Calculated properties

Formula; Symmetry; Method; Result
LiLa2ScS5; Cmc21; DFT-r2SCAN; cell volume per atom 22 Å³/atom
CdBeTe2; I-42d; GW (G0W0 from r2SCAN); computed energy band gap 3.0 eV
Ti5Sn2; C2/m; DFT-r2SCAN; magnetization M 0.0 μ_B/atom
YCo2Cu; R3m; DFT-r2SCAN; "L* value 79; a* value 0.00; CIELAB b* (+ yellow, − blue) -1; C*ab 1"